Computed values

With PET-OMat-S (machine-learned potential), we obtain for GeAs2 [C2/m] an enthalpy of mixing ΔH_mix with respect to pure R-3m germanium and R-3m arsenic of -37.81 meV atom⁻¹.